First-principles data

Within r²SCAN, the (10-10) surface plane of WTi$_2$O$_6$ (tungsten titanium oxide) (space group P-31m) (12.9 Å slab) is found to have a density of states within about 0.2 eV of the Fermi energy of 0.333 states/eV per atom, an electron spin polarization in an energy window around E$_F$ of 89.75 % and a maximum local spin moment of 0.681 Bohr magnetons.
Ni2B (space group Fm-3m) was studied in HSE06, where its density of states within about 0.2 eV of the Fermi energy equals 0.232 states/eV per atom and its mean Fermi speed equals 7.975 10⁵ m/s.
intermetallic Au$_2$ZnGa$_2$(0001) (space group P-3m1) (10.5 Å slab) was studied in r²SCAN, where its density of states within about 0.2 eV of the Fermi energy equals 0.284 states/eV per atom.
intermetallic RuCoCu$_2$(110) (space group P4/mmm) (8.8 Å slab) was studied in LDA, where its density of states within about 0.2 eV of the Fermi energy equals 1.380 states/eV per atom, its electron spin polarization in an energy window around E$_F$ equals -20.76 % and its maximum local spin moment equals 1.775 Bohr magnetons.
The (0001) surface of CrPt3 (space group P63/mmc) (4.5 Å film) was studied in r2SCAN+rVV10, where its density of states within about 0.2 eV of the Fermi energy equals 1.519 states/eV per atom, its electron spin polarization in an energy window around E$_F$ equals 36.17 % and its maximum local spin moment equals 3.518 Bohr magnetons.
intermetallic Mg$_4$AgGa$_5$(101) (space group P4/mmm) (8.9 Å slab) was studied in LDA, where its density of states within about 0.2 eV of the Fermi energy equals 0.476 states/eV per atom.
Within PBEsol, the (10-11) surface plane of YFe$_6$Si$_6$ (yttrium iron silicide) (space group P6/mmm) (3.7 Å slab) is found to have a density of states within about 0.2 eV of the Fermi energy of 0.922 states/eV per atom, an electron spin polarization in an energy window around E$_F$ of -13.85 % and a maximum local spin moment of 2.215 Bohr magnetons.
The (110) surface plane of RuH (ruthenium monohydride) (space group Fm-3m) (7.0 Å slab) was studied in PBEsol, where its density of states within about 0.2 eV of the Fermi energy equals 0.850 states/eV per atom.
Within r2SCAN+D3(BJ)-ATM, the (010) surface plane of La$_3$GaO (lanthanum gallium oxide) (space group C2/m) (8.7 Å slab) is found to have a density of states within about 0.2 eV of the Fermi energy of 0.874 states/eV per atom.
The (11-20) surface plane of CaAuSb (calcium gold antimonide) (space group P6$_3$mc) (9.3 Å slab) was studied in rVV10, where its density of states within about 0.2 eV of the Fermi energy equals 0.069 states/eV per atom.
Within HSE06, the (001) surface plane of CaAg$_4$P$_2$ (calcium silver phosphide) (space group P4$_2$/mnm) (6.1 Å slab) is found to have a density of states within about 0.2 eV of the Fermi energy of 0.125 states/eV per atom.
intermetallic Ni$_3$Sn (space group P6$_3$/mmc) was studied in r²SCAN, where its density of states within about 0.2 eV of the Fermi energy equals 0.567 states/eV per atom.